Calculations on cubic SrGeO3 (Pm-3m) with a calculation of effective masses (r2SCAN on HSE06's structure, without spin-orbit coupling) yield an average effective mass of holes of 1.71 mₑ, an electron DOS mass of 0.19 mₑ, an electron effective mass in the lightest direction of 0.19 mₑ, a heaviest principal electron mass of 0.19 mₑ, an energy of the next band above the CBM at the same k-point, relative to the CBM of 5.00 eV and a density of states effective mass of holes mdh of 4.73 mₑ.
Calculations on LiBaAs (P-6m2) with r2SCAN+rVV10, averaged at 300 K yield an average effective mass of holes of 0.28 mₑ.
Calculations on orthorhombic GaSI (Pca21) with a calculation of effective masses (r2SCAN on HSE06+D3's structure, without spin-orbit coupling) yield an average effective mass of holes of 2.40 mₑ, an electron DOS mass of 0.61 mₑ, an electron effective mass in the lightest direction of 0.42 mₑ, a heaviest principal electron mass of 0.90 mₑ, an energy of the next band above the CBM at the same k-point, relative to the CBM of 0.26 eV and a density of states effective mass of holes mdh of 3.47 mₑ.
With r2SCAN, averaged at 300 K, we obtain for trigonal CdAl2Te4 (P-3m1) an average effective mass of holes of 0.81 mₑ.
With r2SCAN+rVV10, averaged at 300 K, we obtain for orthorhombic YBiO2Br2 (Pmma) an average effective mass of holes of 1.08 mₑ.
Calculations on rhombohedral CdZn2TeO6 (R3) with r2SCAN, averaged at 300 K yield an average effective mass of holes of 3.19 mₑ.
With r2SCAN+rVV10, averaged at 300 K, we obtain for SnAs2S (Pmn21) an average effective mass of holes of 0.25 mₑ.
With r2SCAN, averaged at 300 K, we obtain for wurtzite-derived ZnTiN2 an average effective mass of holes of 1.66 mₑ.
Calculations on monoclinic Hg2AlPSe2 (Cc) with a calculation of effective masses (r2SCAN on HSE06's structure, without spin-orbit coupling) yield an average effective mass of holes of 0.85 mₑ, an electron DOS mass of 0.11 mₑ, an electron effective mass in the lightest direction of 0.09 mₑ, a heaviest principal electron mass of 0.14 mₑ, an energy of the next band above the CBM at the same k-point, relative to the CBM of 1.06 eV and a density of states effective mass of holes mdh of 3.39 mₑ.
With r2SCAN+U+rVV10, averaged at 300 K, we obtain for rhombohedral InCrO3 (R3c) an average effective mass of holes of 3.31 mₑ.
Calculations on orthorhombic MgZnO2 (Pmc21) with r2SCAN, averaged at 300 K yield an average effective mass of holes of 2.86 mₑ.
With r2SCAN, averaged at 300 K, we obtain for trigonal TeS2 (P-3m1) an average effective mass of holes of 0.80 mₑ.
With r2SCAN+rVV10, averaged at 300 K, we obtain for cubic LiYPdSn (F-43m) an average effective mass of holes of 0.26 mₑ.
Calculations on LN-type ZnTiO3 with a calculation of effective masses (r2SCAN on HSE06's structure, without spin-orbit coupling) yield an average effective mass of holes of 2.642 mₑ, an electron DOS mass of 14.583 mₑ, an electron effective mass in the lightest direction of 2.25 mₑ, a heaviest principal electron mass of 3.73 mₑ, an energy of the next band above the CBM at the same k-point, relative to the CBM of 0.28 eV and a density of states effective mass of holes mdh of 4.283 mₑ.
With r2SCAN+rVV10, averaged at 300 K, we obtain for trigonal SnTa2O6 (P-31m) an average effective mass of holes of 0.65 mₑ.
Experimentally, HgI2 (phase not stated) has a hole mass of 1.025 m_e (in the basal plane, polaron mass, at 5 K or lower, cyclotron resonance) and an electron mass of 0.39 m_e (along c, polaron mass, at 5 K or lower, cyclotron resonance). With a calculation of effective masses (r2SCAN on HSE06+D3's structure, without spin-orbit coupling), we obtain for orthorhombic HgI2 (Pnma) an average effective mass of holes of 1.54 mₑ, an electron DOS mass of 0.24 mₑ, an electron effective mass in the lightest direction of 0.20 mₑ, a heaviest principal electron mass of 0.30 mₑ, an energy of the next band above the CBM at the same k-point, relative to the CBM of 0.26 eV and a density of states effective mass of holes mdh of 3.17 mₑ.
Calculations on monoclinic Li4(OH)2Se (C2/m) with r2SCAN+D4, averaged at 300 K yield an average effective mass of holes of 1.02 mₑ.
Calculations on SeSBr2 (Cc) with r2SCAN+rVV10, averaged at 300 K yield an average effective mass of holes of 1.12 mₑ.
Calculations on tetragonal LiBiOI2 (P4/nmm) with r2SCAN, averaged at 300 K yield an average effective mass of holes of 1.04 mₑ.
Calculations on rhombohedral Cd2P2Se6 (R-3) with a calculation of effective masses (r2SCAN on HSE06+D3's structure, without spin-orbit coupling) yield an average effective mass of holes of 1.05 mₑ, an electron DOS mass of 0.29 mₑ, an electron effective mass in the lightest direction of 0.16 mₑ, a heaviest principal electron mass of 1.03 mₑ, an energy of the next band above the CBM at the same k-point, relative to the CBM of 0.91 eV and a density of states effective mass of holes mdh of 4.29 mₑ.
Calculations on rhombohedral Ge11Si3 (R3) with r2SCAN+rVV10, averaged at 300 K yield an average effective mass of holes of 0.24 mₑ.
With r2SCAN+rVV10, averaged at 300 K, we obtain for monoclinic Tl2MgHfSe4 (C2/c) an average effective mass of holes of 0.26 mₑ.
With r2SCAN+rVV10, averaged at 300 K, we obtain for monoclinic Bi2IBr (C2/m) an average effective mass of holes of 0.48 mₑ.
With r2SCAN, averaged at 300 K, we obtain for orthorhombic ScTeBr (Pmmn) an average effective mass of holes of 0.40 mₑ.